Computed values

crystal, space group, case, method, remark, result
Cl loss from SiH2Cl2* to give SiH2Cl* and Cl* on the Si-terminated (10-12) facet of TaSi2 already carrying 17.7 Ta adatoms per nm², -, cell cross-section 1.53 nm^2, RPBE//rev-vdW-DF2, the surface itself rearranges; an adsorbed state may be short-lived; it may split as it lands; the layer has a lower arrangement that the search missed; further bonds break past the saddle, transition-state energy relative to the adsorbed reactant 0.02 eV
clean Ir(111) surface, -, "surface Ir atom (bonded to 9 Ir, and to W of the adsorbate; 0.3 Å above the adsorbate-free surface's top heavy atom) beside the adsorbed product of the step WF6 → WF5* + F*, at a coverage of 0.98/nm²", r²SCAN ΔSCF on r²SCAN+rVV10 geometries, "its lab check passed, but had no case like this; the product may have lower forms", "binding energy of the Ir 4f7/2 photoemission line (zero at the Fermi level, calibrated using one measured line) 60.68 eV; Ir 4f7/2 chemical shift referenced to the substrate's own Ir 4f7/2 line -0.13 eV; ΔBE_initial(Ir 4f7/2) vs. substrate peak -0.46 eV; final-state contribution to the Ir 4f7/2 core-level shift relative to the substrate peak 0.33 eV"
TiO2, I41/amd, "mode I cleavage on (001), anatase, split between layers spaced 1.58 Å apart, with O as the outermost layer on each side", r²SCAN, -, tensile stress across the cleavage plane when rigidly opened by 0.15 Å 18.8 GPa; tensile stress across the cleavage plane when rigidly opened by 0.3 Å 24.6 GPa; tensile stress across the cleavage plane when rigidly opened by 0.36 Å 25.0 GPa; tensile stress across the cleavage plane when rigidly opened by 0.45 Å 24.3 GPa; tensile stress across the cleavage plane when rigidly opened by 0.6 Å 21.6 GPa; tensile stress across the cleavage plane when rigidly opened by 0.8 Å 16.8 GPa
bare siloxane-terminated α-quartz SiO2(0001), -, "reaction N2H4 → NHNH2* + H* (dissociative adsorption), slab area 1.44 nm² per cell", RPBE//r²SCAN+rVV10, not checked against measurements, E_ads before reaction (negative = bound) 0.27 eV; ΔE from the isolated reactants to the product at the lowest-energy site found 0.08 eV
"thermal ALD of Rh on Rh(100) from Rh(CH2CHCH2)(CO)2, then O2", -, "doses: 10 Pa for 2 s then 100 Pa for 10 s, with 5 s purges", a mean-field microkinetic model on rev-vdW-DF2 (worse than guessing on published processes), "this model missed its lab check; the model has no sink for the precursor's carbon, so any that stays limits growth; saturation is unsure, as dense layers rebuild the surface; the precursor may go on decomposing, so the real window may end far lower; the film may be impure", lower limit of the ALD temperature window (scanned from 50 to 400 °C) 50 °C
gaseous HfCl2(hmds), -, name: (bis(trimethylsilyl)amido)dichlorohafnium, ωB97M-V//ωB97X-D3(BJ), not checked against measurements, IP_ad (cation rearranges during geometry optimization) 5.43 eV
amorphous In-Zn-O with In:Zn = 1:5, -, "Zn atom (neighbours O at 1.94, 1.96, 1.99 and 2.07 Å; nearest metal Zn at 2.76 Å; 2.83 Å from the defect) at interstitial H (charge +1; as a hydroxyl; nearest metals In at 2.5 Å, Zn at 2.5 Å, Zn at 2.6 Å, Zn at 2.8 Å and Zn at 2.8 Å)", HSE06 ΔSCF on r²SCAN geometries, "not checked against measurements; a learned potential made the glass; includes a lasting rearrangement of the glass; without the cell's charged background, about 0.2 eV higher per unit of positive charge", Zn 2p core-level shift (CLS) from the mean Zn binding energy in the pristine film 0.04 eV
BP, F-43m, pure shear stress on the (111) plane in the [1-10] direction, HSE06 on r²SCAN geometries, the same calculation in r2SCAN missed its lab check, estimated ideal shear strength (ISS) at the peak strain from r2SCAN 32.5 GPa
"initially bare tetragonal SrTiO3(001), SrO-ended, after adsorbing 0.8 HCl per nm²", -, 1.21 nm² cell, r²SCAN+rVV10, -, back-bond scission count per cell 0
gaseous Ta(OH), -, name: hydroxotantalum, binary-encounter-Bethe (BEB) theory on G0W0 levels//ωB97X-D3(BJ), not checked against measurements, total electron-impact ionization cross section at 50 eV 9.43 Å²; total electron-impact ionization cross section at 70 eV 9.31 Å²; total electron-impact ionization cross section at 100 eV 8.68 Å²; total electron-impact ionization cross section at 200 eV 6.61 Å²; total electron-impact ionization cross section at 500 eV 3.82 Å²; total electron-impact ionization cross section at 1000 eV 2.30 Å²
interstitial B at the coincidence interface of tetragonal MoSi2(110) with O-terminated α-quartz SiO2(0001), -, "1 solute per 1.59 nm², 9:7 surface unit cell match, twist angle 19°, SiO2 strain 4.4% and 4%", r²SCAN, "not checked against measurements; an idealized interface, with no sites tried inside the SiO2; the partner has distorted", "E_seg,min (bulk interstitial reference in MoSi2, negative = bound) -2.20 eV"
V_O near the a-SiO2/β-Ga2O3(-201) interface, -, "1.5 Å into the amorphous SiO2 from interface 1, total charge 0, reaction: among the atoms of Si-Si + a free H atom, a step that forms Ga-O and Si-H", r²SCAN, one path at one site in one model; a more direct path may be much lower; may include a change elsewhere in the stack; the start is hardly a minimum; only H's modes are counted; not checked against measurements, "ZPE(TS) − ZPE(initial state), H isotope 0.005 eV; change in forward barrier height due to zero-point energy, deuterated 0.004 eV; zero-point energy correction to the reverse barrier for hydrogen -0.179 eV; zero-point shift of the backward barrier, ²H -0.127 eV; zero-point energy of the products minus that of the reactants, with hydrogen 0.184 eV; ZPE correction to the reaction energy (D) 0.130 eV"
the transition state of the gas-phase ligand exchange Rh(hfac)(CO)2 + SiH2Cl2 → RhCl(CO)2 + SiH2ClOC(CF3)(CHC(CF3)(O)), -, singlet path; hfac: hexafluoroacetylacetonate, ωB97X-D3(BJ), -, r(Rh–O) for the bond being broken 2.13 Å; Rh-O Mayer bond order (breaking bond) 0.25; r(Si–Cl) for the bond being broken 2.36 Å; Si-Cl Mayer bond order (breaking bond) 0.65; length of the forming Rh–Cl bond 2.38 Å; MBO of the forming Rh–Cl bond 0.54
Al2O3/GaN(0001) interface, -, O atom (bonded to 3 Al at 1.72 to 1.91 Å; 4.0 Å from the defect's centre; 3.4 Å into the amorphous Al2O3 from the interface at the N face (000-1) of GaN) at interstitial H (charge -1; 5.2 Å into the amorphous Al2O3 from the interface at the Ga face (0001) of GaN) in a stack, HSE06 ΔSCF, atoms' shifts narrowly missed their lab check; one small model of the interface; the glass has partly ordered; atoms move off their sites, O 1s core-level shift (CLS) referenced to the same atom in the defect-free cell -1.32 eV
"polar o-phase HfO2 (Pca2_1) doped with La on 6.25% of cation sites, with 1.56% of the O sites vacant for charge compensation and a further 1.56% vacant uncompensated", -, "zero stress, one Hf30La2O62 SQS supercell, coherent switching, oxygen moving across the cation planes, Pbcm pathway", GGA-PBEsol, the same calculation in r2SCAN+rVV10 missed its lab check; an electronic state is unsure; real films switch at far lower fields, "intrinsic coercive field from max. dE/dP along the path, forward switching 17.8 MV/cm; intrinsic coercive field from the maximum slope of the switching path, backward 17.8 MV/cm"
"initially bare TiN(100), after adding 8.4 Cl per nm²", -, "one impact of a neutral 25 eV Ar atom, normal incidence, impact parameter 1.36 Å to Cl (2.2 Å above the top) and 1.01 Å to N (0.3 Å below the top), slab at 0 K", r²SCAN molecular dynamics, "one trajectory, not a mean", max. recoil energy (target Cl atoms) 5.50 eV